DFT results

Q: What does PBEsol ΔSCF on r2SCAN geometries give for a pair made of indium incorporated on the gallium sublattice and lithium incorporated on the gallium sublattice in beta-Ga₂O₃ (charge -2, on the Ga site with 6 O at 1.94 to 2.07 Å, atom: In with 6 O at 2.10 to 2.22 Å, part of the defect) (remark: such values missed their lab check, which had only other elements)?
A: The In 3d binding energy minus that of indium substituting for gallium in charge state 0 is -0.87 eV.

Q: What does r2SCAN+rVV10 give for a rearranged form of bare monoclinic ZrO2(001), after adsorbing 8.4 HCl per nm² (1.07 nm² cell) (remark: a rebuilt layer, which a real surface needn't reach; from a provisional projection)?
A: The mean Cl-Zr ICOHP for added chlorine bonded to 1 Zr is -4.36 eV and the ICOBI bond index of the Cl–Zr bonds, averaged over added Cl with Zr coordination number 1 is 0.78.

Task: estimate the r2SCAN meta-GGA result for an O atom (bonded to 3 In and 1 Zn; 2.49 Å from the defect) at interstitial H (charge -1; as a hydroxyl; nearest metals In at 2.5 Å, In at 2.7 Å, In at 2.8 Å, In at 2.8 Å and In at 3.1 Å) in amorphous In-Zn oxide (In:Zn = 1:1) (remark: such values missed their lab check; a learned potential made the glass; it may ionize in a larger cell; metals trap two of the electrons, and in HSE06 such forms are almost never as stable as charge +1).
Answer: C_Q(¹⁷O) -1.80 MHz and asymmetry ηQ of the quadrupole coupling tensor 0.55

Task: estimate the RPBE result for Si on Ge's site next to Si on Ge's site in diamond-cubic Ge (Fd-3m) (at the measured lattice, charge 0, D3d symmetry, local vibrational mode: the highest of 3, shared by the defect's Si and Si).
Answer: ω_harm (64-site cell, 1 k-point) 456 cm⁻¹

Q: What does harmonic transition-state theory on r2SCAN+rVV10//rev-vdW-DF2 give for the reaction HCOOH* → HCO* + OH* on Ir(111) precovered with 3.1 acac per nm² (1.61 nm² cell, acac: acetylacetonate) (remark: the same calculation in rev-vdW-DF2 missed its lab check on clean surfaces' barriers; the layer rearranges into a lower form than its reference; the layer has a lower arrangement that the search missed; counts from the reactant's rearranged layer; the top may be too high, as its layer is in a higher form than the reactant's; the search may have missed a lower arrangement of the layer)?
A: The log10 kf(200 °C) in s⁻¹ is 5.1, the log10 kf(300 °C) in s⁻¹ is 6.1 and the log10 kf(400 °C) in s⁻¹ is 6.7.

Task: estimate the r2SCAN+rVV10 result for the reaction H2 → H* + H* (dissociative adsorption) on bare Ag(111) surface (1.15 nm² surface cell) (remark: this method missed its lab check on barriers).
Answer: activation energy from the adsorbed state 1.10 eV, transition-state energy relative to the separated reactants 1.06 eV, ΔE‡_rev 0.53 eV and Ea,overall (largest energy increase from any state to a later one) 1.10 eV

Q: What does DFT-LDA give for the tetragonal polymorph of HfO₂ (P42/nmc) with 6.25% of its cation sites taken by Ba and 12.5% by Ta (relaxed lattice parameters and positions (zero stress), one Hf₂₆Ta₄Ba₂O₆₄ SQS, no configurational averaging) (remark: the same calculation in r2SCAN+rVV10 missed its lab check; the tetragonal cell is distorted, and is tetragonal only on average)?
A: The energy referenced to the polar Pca21 structure is 20.7 meV per formula unit.

Q: What does DFT-LDA give for RP Ca₄Ti₃O₁₀ ((001) film at +2% biaxial strain, space group Pc, the ideal Ruddlesden-Popper cell's axes a ≤ b, single domain at 0 K and fixed strain) (remark: the same calculation in r2SCAN+rVV10 missed its lab check; the Ruddlesden-Popper cell can't hold tilts that may lower it; the cell is polar, so this may be a frozen ferroelectric's response)?
A: The out-of-plane εr between E = −1 and +1 MV/cm is 28.7, the field-induced polarization perpendicular to the film at 1 MV/cm, for the stiffer field polarity is 2.44 μC/cm2 and the out-of-plane energy storage density at 1 MV/cm (stiffer polarity) is 1.22 J/cm³.

Q: What does r2SCAN+rVV10 on rev-vdW-DF2 geometries give for an ordered monolayer of the carboxylic acid C12H22O2 (R-COOH → RCOO* + ½ H2, R = undec-10-enyl) on adsorbate-free RuAl(110) (3.99 molecules/nm², 1 per cell) (remark: this kind of calculation missed its lab check; r2SCAN+rVV10's magnetism here may be an artefact; such changes were mostly too negative)?
A: The overlayer-induced change in work function ΔW is -1.20 eV.

Task: estimate the r2SCAN ΔSCF on r2SCAN+rVV10 geometries result for a C atom (bonded to 3 H and N; one of 4 alike) of intact adsorbed Zr(NEtMe)4 on pristine Ru(0001) (coverage = 0.63/nm2) (remark: its lab check passed, but had no case like this).
Answer: C 1s BE (vs. EF, one-point calibration to experiment) 285.38 eV

Task: estimate the ωB97M-V//r2SCAN+rVV10 result for OH on the (0001) face of β-Si₃N₄ carrying 6.0 Si–H and 6.0 NH per square nanometre (coverage 0.67 per nm², reacted: its O on 1 Si, H came loose from the slab, and in the surface 1 Si-H bond opened) (remark: not checked against measurements; other products may be lower).
Answer: reactive adsorption energy from the gas (negative if exothermic) -1.67 eV

Task: estimate the LAK on r2SCAN geometries result for a Ga atom (bonded to 6 O; to 5 O without the defect; 3.95 Å from the defect) at an O vacancy with one H 3.6 Å away (charge -1; as H on metal; the missing O was bonded to 3 In and 1 Ga; the metals nearest to the vacant site are Ga at 1.3 Å, In at 1.7 Å, In at 2.6 Å, In at 2.6 Å and In at 3.7 Å) in a-InGaO (In:Ga = 3:1) (remark: such values missed their lab check; a learned potential made the glass; metals trap two of the electrons, and in HSE06 such forms are almost never as stable as charge +1).
Answer: nuclear quadrupole coupling constant C_Q of ⁷¹Ga -4.6 MHz

Q: What does r2SCAN molecular dynamics give for the recoil ejection of CuH from the surface of H-modified Cu(111) (18.2 H nm⁻² added to the bare surface) (whole-group outward normal kick of CuH (shared ligands counted), surface bonds 9 Cu-Cu + 2 Cu-H + 2 H-Cu, Cu depth 0.85 Å below the highest atom, 0.66 nm² cell at 0 K) (remark: not checked against measurements)?
A: The estimated outward kinetic energy of the ejected Cu atom after a recoil of 5.732 eV is 0.12 eV, the estimated outward kinetic energy of the ejected Cu atom after a recoil of 6.047 eV is 0.44 eV and the estimated outward kinetic energy of the ejected Cu atom after a recoil of 7.094 eV is 1.48 eV.

Q: What does r2SCAN ΔSCF give for an In atom (neighbours O at 2.03, 2.06, 2.12 and 2.14 Å; nearest metal Zn at 3.16 Å) in amorphous In-Zn oxide (In:Zn = 2:1) (defect-free, quenched sample 5) (remark: not checked against measurements; a learned potential made the glass)?
A: The In 3d BE shift vs. mean In BE of the defect-free film is 0.58 eV.

Q: What does r2SCAN meta-GGA give for B diffusion along the coincidence interface between Ru (0001) and the Ti-terminated (111) face of TiN (commensurate 16:13 interface supercell, rotated 13.9°, TiN strained 0.3%/0.3%) (remark: this method missed its lab check; an idealized interface)?
A: The segregation energy relative to the most stable site in bulk Ru (negative = favourable) is -1.11 eV.

Q: What does r2SCAN+rVV10 give for the band of the O-H stretch of OH bonded to Hf (the higher in wavenumber of 2 such; one mode per cell) at the reacting site before the step O-HfCl(OH)2* + H2O → O-Hf(OH)3* + HCl (earlier: HfCl4 binds at O-H and loses Cl as HCl, then H2O replaces the grafted group's Cl with OH, releasing HCl (twice)) on α-cristobalite SiO2(101) with 4.9 single silanols per nm² (1.6 nm² cell)?
A: The avg. bond length (stretching bonds) is 0.959 angstrom and the interatomic force constant along the bond axis, from the Cartesian Hessian is 51.2 eV/Å².